Simulation summary

amorphous InGaZnO4 of low density (5.53 g/cm³), O atom (bonded to 2 Ga and 2 Zn; 2.51 Å from the defect) at interstitial H (charge -1; as H on metal; nearest metals Zn at 1.7 Å, Ga at 1.8 Å, Zn at 2.2 Å, Ga at 2.9 Å and Ga at 3.1 Å) | r²SCAN (remark: not checked against measurements; a learned potential made the glass; usually not the lowest form at this charge; without the cell's charged background, about 0.2 eV higher per unit of positive charge; with the core hole its sign may differ) | initial-state ΔBE(O 1s) vs. the O mean in the defect-free film 0.51 eV | initial-state contribution to the O 1s binding energy shift, referenced to the same atom with no defect present -0.30 eV